With r²SCAN, we obtain for CsHSi2O5 (Pnma) a calculated smallest valence-to-conduction band separation at the same k-point of 5.56 eV.

Calculations on BaNd₂MnS₅ (I4/mcm, no. 140) with r²SCAN (remark: 4f levels left out) yield a calculated smallest valence-to-conduction band separation at the same k-point of 1.58 eV.

Calculations on La₃Si₂O₇Cl₃ (P2₁, no. 4) with r²SCAN yield a calculated smallest valence-to-conduction band separation at the same k-point of 4.83 eV.

With r²SCAN, we obtain for Ga₂P₃O₉F₃ (P6₃/m, no. 176) a calculated smallest valence-to-conduction band separation at the same k-point of 5.99 eV.

With r²SCAN, we obtain for ThFe₄P₁₂ (Im3̄, no. 204) a calculated smallest valence-to-conduction band separation at the same k-point of 0.78 eV and a calculated band-gap energy (incl. SOC) of 0.77 eV.

Calculations on Lu₂(CN₂)₃ (lutetium carbodiimide) (R3̄c, no. 167) with r²SCAN yield a calculated smallest valence-to-conduction band separation at the same k-point of 4.59 eV.

With r²SCAN+rVV10, we obtain for Cs₂CdBr₂Cl₂ (I4/mmm, no. 139) a calculated smallest valence-to-conduction band separation at the same k-point of 3.61 eV.

Calculations on HfHCl₃ (Ima2, no. 46) with r²SCAN+rVV10 yield a calculated smallest valence-to-conduction band separation at the same k-point of 4.33 eV and a calculated band-gap energy (incl. SOC) of 4.05 eV.

With r²SCAN, we obtain for K3CoO2 (Pnma) a calculated smallest valence-to-conduction band separation at the same k-point of 1.57 eV.

With r²SCAN, we obtain for Ba₆Zn₇F₂₆ (C2/m, no. 12) a calculated smallest valence-to-conduction band separation at the same k-point of 5.39 eV.

With r²SCAN, we obtain for Na₂W₄O₁₃ (sodium tetratungstate) (C2/m, no. 12) a calculated smallest valence-to-conduction band separation at the same k-point of 2.46 eV and a calculated band-gap energy (incl. SOC) of 1.68 eV. When Na2W4O13 (P-1) is measured, the band gap is 3.1 eV.

Calculations on Ca₃AsN (Pm3̄m, no. 221) with r²SCAN yield a calculated smallest valence-to-conduction band separation at the same k-point of 1.08 eV.